DFT results

hybrid DFT (HSE06) predicts that coplanar C_Te–V_Te defect pair in 2D 2H-MoTe<sub>2</sub> (free-standing monolayer) (remark: such sites, shapes and spins missed their lab check) has a d<sub>NN</sub>(C–Mo), q = -1 of 1.96 Å, a Q<sub>B</sub>(C) at q = -1 of -1.04 e, a d<sub>NN</sub>(C–Mo), q = -2 of 1.92 Å and a Q<sub>B</sub>(C) at q = -2 of -1.06 e.